Calculated properties

At the GGA-PBEsol level, Sn3SrBa2O9 [P4/mmm, no. 123] (remark: doubtful) shows a hole mass (harmonic mean over directions) of 1.138 m_e.
According to PBE+rVV10L, Mo2S2SeTe [P3m1, no. 156] (biaxial ε∥ = -0.5%, (0001) plane) has a hole mass (harmonic mean over directions) of 1.218 m_e, an energy relative to the unstrained cell of 0.752 meV/atom and a mean in-plane stress, positive in tension of -1.109 GPa.
According to GGA-PBEsol, AlGa2NP2 [Imm2, no. 44] has a hole mass (harmonic mean over directions) of 0.212 m_e.
At the GGA-PBE level, MgCd4ZnTe6 [Cm] (-0.5% biaxial strain in the (001) plane) shows a hole mass (harmonic mean over directions) of 0.199 m_e, an energy relative to the unstrained cell of 0.277 meV/atom and a mean in-plane stress, positive in tension of -0.254 GPa.
According to GGA-PBE, Ta2LiNaO6 [R3, no. 146] has a hole mass (harmonic mean over directions) of 2.610 m_e.
At the GGA-PBE level, MgSnCd2S4 [Pmm2, no. 25] shows a hole mass (harmonic mean over directions) of 0.893 m_e.
At the GGA-PBE level, Al5B2P7 [Imm2, no. 44] (biaxial ε∥ = -1.5%, (001) plane) shows a hole mass (harmonic mean over directions) of 0.410 m_e.
At the GGA-PBE level, Zn8S5Se3 [P3m1, no. 156] shows a hole mass (harmonic mean over directions) of 0.397 m_e.
At the r²SCAN level, Pb2Se2VO8Cl [P21, no. 4] (sheared by +2.25% between the [010] and [100] axes) shows a hole mass (harmonic mean over directions) of 3.667 m_e, an energy relative to the unstrained cell of 0.786 meV/atom and a shear stress of 0.696 GPa.
At the GLLB-SC level, moschelite (HgI) [I4/mmm] (at 1 GPa) shows a hole mass (harmonic mean over directions) of 0.486 m_e.
According to GGA-PBEsol, SbNb2PO10 [Pm, no. 6] (remark: doubtful) has a hole mass (harmonic mean over directions) of 4.828 m_e.
At the LDA level, CsAgPb2I6 [P4/mmm] shows a hole mass (harmonic mean over directions) of 0.760 m_e.